Calculations on EtSH adsorbed on amorphous Si3N4 with 4.3 NH2 and 4.3 NH per nm² (coverage 0.86 per nm², intact) with RPA@PBEsol//r2SCAN+rVV10 (remark: not checked against measurements; one small patch, and a learned potential made the glass; the surface is metastable, as it has a lower form) yield an E_ad (negative values indicate attraction to the surface) of -0.45 eV.
Calculations on an O atom (neighbours Zn at 1.88 Å (which has 3 O), Zn at 2.06 Å (4 O), Zn at 2.06 Å (4 O), In at 2.19 Å (6 O)) in In-Zn-O in the amorphous phase (In:Zn at. ratio 1:3) (no defects, quench #4, broadening = 1 eV, energy calibrated to expt. ZnO peak) with r2SCAN with half a core hole (remark: such values missed their lab check; a learned potential made the glass) yield an oxygen K-edge photoabsorption onset (defined by σ reaching 0.25 Mb) of 531.78 eV, a center of gravity of the O K-edge absorption from 528 to 548 eV of 538.61 eV, an O K-edge NEXAFS peak position (1st of 3) of 533.5 eV, an energy position of oxygen K-edge XANES peak 2 of 3 of 536.4 eV and a hν at O K-edge XAS peak 3 of 3 of 546.8 eV.
Calculations on LuOs2Si2 in No. 139 with RPBE (remark: not checked against measurements) yield an e-ph coupling constant of 0.366, a transport e-ph coupling strength in the a direction, λ_tr,a of 0.375, a transport electron-phonon coupling strength λ_tr for current along c of 0.407 and a logarithmically averaged phonon energy ħω_log of 14.9 meV.
Calculations on the reaction MoCl5 → MoCl4* + Cl* at a full inhibitor layer of phenol (bound by phenol + OH* → C6H5O* + H2O; 3.6 per nm²), less one molecule per cell, on amorphous Al2O3 with 7.2 OH per nm² (1.11 nm² cell, gas at 10 Pa) with transition-state theory on HSE06-D3(BJ)//r2SCAN+rVV10 (remark: not checked against measurements; from a constrained structure, not a true saddle; one patch of a glass that a learned potential made; the product can fall back, so it assumes a further step that takes 1 s; the slab has a lower form; with estimated vibrations) yield a common logarithm of the net per-site reaction rate in s⁻¹ at 250 °C, competition from other reactions ignored of -10.0, a common logarithm of the net per-site reaction rate in s⁻¹ at 400 °C, competition from other reactions ignored of -10.0 and a common logarithm of the net per-site reaction rate in s⁻¹ at 550 °C, competition from other reactions ignored of -10.7.
Calculations on the aqueous cleavage of the Si-Cl bond of Si(OH)3-Cl by OH⁻ (3 further explicit waters, etchant at 1 mol/L, direct path with no adduct) with PBE0-D3(BJ)/SMD//B3LYP-D4 (remark: this method missed its lab check; the change with temperature is unreliable) yield a decadic logarithm of the Eyring–Polanyi rate per bond in s⁻¹ at 80 °C with etchant at 1 mol dm⁻³ of 6.2.
Calculations on the gas-phase dissociative ionization e⁻ + Re(OMe) → Re + OCH3⁺ (rearranged) + 2 e⁻ with ωB97M-V//ωB97X-D3(BJ) (remark: not checked against measurements) yield a thermochemical reaction threshold ΔE(0 K) of 9.92 eV.
With transition-state theory on rev-vdW-DF2//r2SCAN+rVV10, we obtain for the reaction Ru(dmbd)(CO)3 → Ru(dmbd)(CO)2* + CO* (Ru(dmbd)(CO)3 = tricarbonyl(2,3-dimethylbutadiene)ruthenium) at a full inhibitor layer of ethanol (bound by EtOH → C2H5O* + ½ H2; 4.7 per nm²), less one molecule per cell, on clean Cu(111) (1.48 nm² supercell, gas pressure 10 Pa) (remark: not checked against measurements; an unconfirmed saddle; the inhibitors move aside, over an unknown barrier; the product can fall back, so it assumes a further step that takes 1 s; the top may be a constrained point on the way into the layer; with estimated vibrations) a common logarithm of the net per-site reaction rate in s⁻¹ at 150 °C, competition from other reactions ignored of -21.2, a common logarithm of the net per-site reaction rate in s⁻¹ at 250 °C, competition from other reactions ignored of -20.3 and a common logarithm of the net per-site reaction rate in s⁻¹ at 350 °C, competition from other reactions ignored of -19.7.
Calculations on an O atom (bonded to 1 In, 1 Ga and 1 Zn; 3.65 Å from the defect) at an O vacancy holding one H (charge -1; as H on metal; the missing O was bonded to 2 In, 1 Ga and 1 Zn; nearest metals Zn at 1.6 Å, Ga at 2.2 Å, In at 2.4 Å, Ga at 3.1 Å and In at 3.3 Å) in amorphous InGaZnO4 with HSE06 on r2SCAN geometries (remark: such values missed their lab check; a learned potential made the glass; metals trap two of the electrons, and in HSE06 such forms are almost never as stable as charge +1) yield a ¹⁷O NMR quadrupolar coupling parameter C_Q of 5.44 MHz.
Calculations on the gas-phase dissociation SnCp(OH)⁻ (rearranged) → SnCp⁻ (rearranged) + OH with ωB97M-V//ωB97X-D3(BJ) (remark: not checked against measurements) yield an energy of dissociation at 0 K of 3.75 eV.
Calculations on interstitial gallium diffusion in HfZrO4 in No. 7 (an ordered alloy, path: the lowest for long-range travel along one line, charge +1) with DFT (PBEsol) (remark: a rival form or path lies close; not checked against measurements) yield a ΔP_min, lowest principal value of the transition-state elastic dipole tensor less the orientational average of the ground-state one (P > 0 for expansion) of 3.6 eV, a ΔP_2 (ΔP_1 ≤ ΔP_2 ≤ ΔP_3), principal values of the saddle-point elastic dipole minus the orientation-averaged ground-state dipole, positive = expansive of 14.1 eV and a largest eigenvalue of ΔP_ij = P_ij(saddle) − ⟨P_ij(ground state)⟩ averaged over orientations (positive for lattice expansion) of 15.5 eV.
With RPBE//r2SCAN+rVV10, we obtain for the etch step *Al + *OH + HF(g) + HF(g) → *Al-F + HF(g) + H2O(g) (HF turning OH into H2O, with a second HF as the proton's relay) on AlN(0001) with 75% of the top-layer Al atoms terminated by OH and 25% by H2O (simulation box with 1.00 nm² in-plane area) (remark: not checked against measurements; the polar slab has an unscreened field; the surface is metastable, as it has a lower form) a ΔE_rxn (separated reactants → separated products, best site found) of -0.63 eV.
With harmonic transition-state theory on rev-vdW-DF2, we obtain for the step from cyclo[CCH2CH2CH(O)CHCH2CH2CH]* and O* (initial state) to cyclo[CCH(O)CH2CH2CCHCH2CH2]* and OH* (final state) on the Rh(111) facet (remark: this method missed its lab check on barriers) a 200 °C forward rate constant per site at unit coverages, log10(k/s⁻¹) of 2.6, a 300 °C forward rate constant per site at unit coverages, log10(k/s⁻¹) of 4.5, a 400 °C forward rate constant per site at unit coverages, log10(k/s⁻¹) of 5.8 and a 300 °C reverse rate constant per site at unit coverages, log10(k/s⁻¹) of 3.0.
With r2SCAN+rVV10, we obtain for Ir_5 cluster supported on a MoSe2 monolayer (not reacted with the substrate) (remark: this method missed its lab check) an energy of the heaped or upright form less the flat-lying form of -1.58 eV.
With r2SCAN on r2SCAN+rVV10 geometries, we obtain for a free-standing (11-20) film of 4 cation layers cut from α (corundum, R-3c) Ga2O3 (indexed on a 5.0 × 5.0 × 13.4 Å cell, bare) (remark: not checked against measurements) an energy of the crystal that it was cut from relative to the bulk β (C2/m) phase of 28.6 meV per cation.
Calculations on an O atom (bonded to 1 Ga and 3 Zn; 2.89 Å from the defect) at an O vacancy holding one H (charge +1; as H on metal; the missing O was bonded to 4 Zn; nearest metals Zn at 1.8 Å, Zn at 2.0 Å, Zn at 2.5 Å, Zn at 3.0 Å and Ga at 3.0 Å) in Ga-Zn-O in the amorphous phase (Ga:Zn at. ratio 1:2) with HSE06 on r2SCAN geometries (remark: such values missed their lab check; a learned potential made the glass) yield a ¹⁷O NMR quadrupolar coupling parameter C_Q of 1.99 MHz.
Calculations on an Mg atom occupying an Ta site in amorphous TaN (average over sites) with PBEsol on r2SCAN geometries (remark: not checked against measurements; a learned potential made the glass) yield an E_sub with μ_Mg and μ_Ta set to the bulk elements of 0.77 eV.